Computed values

crystal; space group; system; theory; WF [eV]
PtCu2; P-3m1; (11-20) surface, 8.0 Å film; r2SCAN; 4.73
(10-10)-oriented Ca3NiAl3Si2 surface; P-62m; 11.8 Å thick; PBEsol; 3.06
(010)-oriented Ge3Se4 surface; C2/m; 9.3 Å thick; r²SCAN+SOC; 5.06
Hf5AlPb2; -; thin (101)-oriented layer, t ≈ 7 Å, outermost Pb atoms replaced with Bi; HSE06; 3.59